| formula | system | functional | remark | transition level above valence band of Al0.25Ga0.75N (+2/+1) [eV] | transition level below conduction band of Al0.25Ga0.75N (+2/+1) [eV] | transition level above valence band of amorphous Al2O3 (+2/+1) [eV] | transition level below conduction band of amorphous Al2O3 (+2/+1) [eV] |
|---|---|---|---|---|---|---|---|
| Al2O3/Al0.25Ga0.75N(0001) with N_O near the interface | depth 2.9 Å in a-Al2O3 from interface 2 with the N face (000-1) of Al0.25Ga0.75N, site with 3 Al neighbours | HSE06 | one site in one model; a metastable level; not converged with the cell's size; its depth differs with its charge; this method missed its lab check | 1.77 | 1.94 | 2.57 | 2.87 |